Crystal  Case  Theory  Remark  Quadrupole coupling C_Q of ¹⁷O [MHz]  Field-gradient asymmetry η
InGaZnO4 (amorphous)  O atom (bonded to 1 In, 1 Ga and 1 Zn at 1.85 to 2.10 Å), pristine structure from quench run 2  r²SCAN  such values missed their lab check; a learned potential made the glass  4.87  0.71